According to transition-state theory on HSE06-D3(BJ)//r2SCAN+rVV10, the reaction O-H* + HfCp(NMe2)3 → O-Hf(C5H5)(NMe2)2* + HNMe2 (HfCp(NMe2)3 = (cyclopentadienyl)tris(dimethylamido)hafnium) on β-Si3N4(0001) with 6.0 OH and 6.0 NH per nm² (1.50 nm² cell, gas at 10 Pa) (remark: r2SCAN+rVV10 missed its lab check on sticking probabilities; an upper limit; no saddle was found; the slab has a lower form) has a log10 of the reactive sticking coefficient at 250 °C of 0.0.
According to transition-state theory on r2SCAN+rVV10, the reaction [C4H9O3P]H* + Ru(EtCp)2 → [C4H9O3P]Ru(EtCp)* + EtCpH (Ru(EtCp)2 = bis(ethylcyclopentadienyl)ruthenium) at a full inhibitor layer of butylphosphonic acid (bound by BuPO3H2 → PC4H10O3* + ½ H2; 5.6 per nm²) on pristine (100) surface of TiN (1.78 nm² surface unit cell, gas-phase pressure of 10 Pa) (remark: not checked against measurements; from a constrained structure, not a true saddle; with estimated vibrations) has a log10 of the reactive sticking coefficient at 250 °C of -89.1.
According to transition-state theory on rev-vdW-DF2//r2SCAN+rVV10, the reaction MoO2Cl2 → MoO2Cl* + Cl* at a full inhibitor layer of benzaldehyde (bound by benzaldehyde → C7H5O* + ½ H2; 2.0 per nm²), less one molecule per cell, on clean molybdenum (110) surface (1.54 nm² surface unit cell, gas-phase pressure of 10 Pa) (remark: not checked against measurements; an upper limit; with estimated vibrations) has a log10 of the reactive sticking coefficient at 400 °C of 0.0.
At the transition-state theory with Eckart tunneling on ωB97M-V//ωB97X-D3(BJ) level, the gas-phase oxidative addition Ru(Me-amd)2(CO) + H2O → RuH(Me-amd)2(OH)(CO) (Me-amd: N,N'-dimethylacetamidinate) (remark: this method missed its lab check on rates; part of the path wasn't followed, so the barrier may be higher; may be far slower at low pressure) shows a log10 of the per-collision reaction probability at 100 °C in the high-pressure limit of -17.4, a log10 of the per-collision reaction probability at 200 °C in the high-pressure limit of -14.7, a log10 of the per-collision reaction probability at 300 °C in the high-pressure limit of -13.0 and a log10 of the per-collision reaction probability at 400 °C in the high-pressure limit of -11.7.
At the transition-state theory with Eckart tunneling on ωB97M-V//ωB97X-D3(BJ) level, the gas-phase ligand exchange Rh(acac)(cod) + SiH2Cl2 → Rh(cod)Cl + SiH2ClOC(CH3)(CHC(CH3)(O)) (acac: acetylacetonate, cod: 1,5-cyclooctadiene) (remark: not checked against measurements) shows a log10 of the per-collision reaction probability at 100 °C in the high-pressure limit of -13.2, a log10 of the per-collision reaction probability at 200 °C in the high-pressure limit of -11.7, a log10 of the per-collision reaction probability at 300 °C in the high-pressure limit of -10.8 and a log10 of the per-collision reaction probability at 400 °C in the high-pressure limit of -10.1.
At the transition-state theory on optB88-vdW//r2SCAN+rVV10 level, the reaction [C2H3O2]* + Mo(C6H6)2 → [C2H3O2]Mo(C6H6)* + C6H6 at a full inhibitor layer of acetic acid (bound by AcOH → C2H3O2* + ½ H2; 7.4 per nm²) on clean tungsten (110) surface (1.48 nm² surface unit cell, gas-phase pressure of 10 Pa) (remark: not checked against measurements; a lower path may exist; a structure isn't fully relaxed; from a constrained structure, not a true saddle; with estimated vibrations) shows a log10 of the reactive sticking coefficient at 250 °C of -21.2.
According to transition-state theory with Eckart tunneling on ωB97M-V//ωB97X-D3(BJ), the gas-phase silylation Hf(CH3O)4 + Si2H6 → Hf(CH3O)3(SiH3) + SiH3OCH3 (remark: not checked against measurements) has a log10 of the per-collision reaction probability at 100 °C in the high-pressure limit of -17.1, a log10 of the per-collision reaction probability at 200 °C in the high-pressure limit of -14.6, a log10 of the per-collision reaction probability at 300 °C in the high-pressure limit of -12.9 and a log10 of the per-collision reaction probability at 400 °C in the high-pressure limit of -11.7.
At the transition-state theory with Eckart tunneling on ωB97M-V//ωB97X-D3(BJ) level, the gas-phase protolysis ZrF4 + HCOOH → Zr(HCOO)F3 + HF (remark: this method missed its lab check on rates; overstated, as the saddle lies below the reactants) shows a log10 of the per-collision reaction probability at 100 °C in the high-pressure limit of -3.4, a log10 of the per-collision reaction probability at 200 °C in the high-pressure limit of -3.6, a log10 of the per-collision reaction probability at 300 °C in the high-pressure limit of -3.8 and a log10 of the per-collision reaction probability at 400 °C in the high-pressure limit of -3.9.
At the transition-state theory on rev-vdW-DF2//r2SCAN+rVV10 level, the reaction O-H* + Ru(EtCp)2 → O-Ru(EtCp)* + EtCpH (Ru(EtCp)2 = bis(ethylcyclopentadienyl)ruthenium) at a full inhibitor layer of butanethiol (bound by BuSH + OH* → C4H9S* + H2O; 3.1 per nm²), less one molecule per cell, on a-Ta$_{2}$O$_{5}$ with an OH site density of 4.7 sites/nm² (1.27 nm² surface unit cell, gas-phase pressure of 10 Pa) (remark: not checked against measurements; no saddle was found; one patch of a glass that a learned potential made; the products lie above the transition state; the slab has a lower form; with estimated vibrations) shows a log10 of the reactive sticking coefficient at 250 °C of -9.8.
At the transition-state theory on optB88-vdW//r2SCAN+rVV10 level, the reaction OH* + aniline → NHPh* + H2O on hydroxylated (0001) face of hexagonal wurtzite ZnO with OH in bridging positions at 5.6 groups per nm² (1.08 nm² surface unit cell, gas-phase pressure of 10 Pa) (remark: r2SCAN+rVV10 missed its lab check on sticking probabilities; no saddle was found; the polar slab has an unscreened field) shows a log10 of the reactive sticking coefficient at 250 °C of -0.2.
At the transition-state theory with Eckart tunneling on ωB97M-V//ωB97X-D3(BJ) level, the homogeneous gas reaction in which SnCl$_{4}$ and Si$_{2}$H$_{6}$ swap ligands to yield SnHCl$_{3}$ and SiH$_{3}$SiH$_{2}$Cl (remark: not checked against measurements) shows a log10 of the per-collision reaction probability at 100 °C in the high-pressure limit of -22.6, a log10 of the per-collision reaction probability at 200 °C in the high-pressure limit of -18.8, a log10 of the per-collision reaction probability at 300 °C in the high-pressure limit of -16.3 and a log10 of the per-collision reaction probability at 400 °C in the high-pressure limit of -14.5.
At the transition-state theory on r2SCAN+rVV10 level, the reaction O-H* + Ru(dmpd)2 → O-Ru(dmpd)* + Hdmpd (Ru(dmpd)2 = bis(2,4-dimethylpentadienyl)ruthenium) on native oxide of molybdenum, modeled as amorphous MoO$_{3}$ with 4.1 OH per nm² (1.46 nm² surface unit cell, gas-phase pressure of 10 Pa) (remark: this method missed its lab check on sticking probabilities; an upper limit; from a constrained structure, not a true saddle; one patch of a glass that a learned potential made; with estimated vibrations) shows a log10 of the reactive sticking coefficient at 250 °C of -9.6.
At the transition-state theory with Eckart tunneling on ωB97M-V//ωB97X-D3(BJ) level, the gas-phase abstraction Rh(acac)(cod) + H → Rh(cyclo[CH2CH2CHCHCH2CHCHCH])(acac) + H2 (acac: acetylacetonate, cod: 1,5-cyclooctadiene) (remark: not checked against measurements) shows a log10 of the per-collision reaction probability at 100 °C in the high-pressure limit of -4.2, a log10 of the per-collision reaction probability at 200 °C in the high-pressure limit of -3.8, a log10 of the per-collision reaction probability at 300 °C in the high-pressure limit of -3.5 and a log10 of the per-collision reaction probability at 400 °C in the high-pressure limit of -3.3.
At the transition-state theory with Eckart tunneling on ωB97M-V//ωB97X-D3(BJ) level, the gas-phase abstraction SiH(CH3)3 + H → SiH(CH2)(CH3)2 + H2 shows a log10 of the per-collision reaction probability at 100 °C in the high-pressure limit of -6.9, a log10 of the per-collision reaction probability at 200 °C in the high-pressure limit of -5.9, a log10 of the per-collision reaction probability at 300 °C in the high-pressure limit of -5.2 and a log10 of the per-collision reaction probability at 400 °C in the high-pressure limit of -4.7.
According to transition-state theory on rev-vdW-DF2//r2SCAN+rVV10, the reaction Hf(NO3)4 → HfN4O12* (with its ring open) at a full inhibitor layer of butanethiol (bound by BuSH → C4H9S* + ½ H2; 5.7 per nm²) on clean ruthenium (0001) surface (1.57 nm² surface unit cell, gas-phase pressure of 10 Pa) (remark: not checked against measurements; an unconfirmed saddle; the inhibitors move aside, over an unknown barrier; with estimated vibrations) has a log10 of the reactive sticking coefficient at 250 °C of -28.0.
At the transition-state theory on HSE06-D3(BJ)//r2SCAN+rVV10 level, the reaction O-H* + Mo(NMe2)4 → O-Mo(NMe2)3* + HNMe2 (Mo(NMe2)4 = tetrakis(dimethylamido)molybdenum) on hydroxylated monoclinic ZrO2(-111), with 4.5 bridging OH per nm² (1.33 nm² cell, gas at 10 Pa) (remark: r2SCAN+rVV10 missed its lab check on sticking probabilities; a lower path may exist; its electronic state is in doubt) shows a log10 of the reactive sticking coefficient at 250 °C of -0.8.